Calculated properties

Compound; Symmetry; Theory; Density of states within about 0.2 eV of the Fermi level [states/eV per atom]
Ta4Rh; I4/m, no. 87; HSE06 hybrid DFT; 0.523
Ta7Mo; R-3m, no. 166; optB88-vdW; 1.153
Au3Sn; Fm-3m, no. 225; HSEsol; 0.202
Ba2Mo2NO5; P4/mmm; r²SCAN+rVV10; 0.251